First-principles data

r2SCAN+rVV10 on rev-vdW-DF2 geometries run on bare Ni(111), ordered monolayer of the thiol C11H25NS (R-SH → RS* + ½ H2, R = 11-aminoundecyl) (remark: not checked against measurements; a small difference, which magnifies errors) finished: reaction energy per added molecule (on going from 3.85 to 4.81 per nm², negative if favourable) = -2.9 eV, reaction energy per added molecule (on going from 4.81 to 5.50 per nm², negative if favourable) = -3.1 eV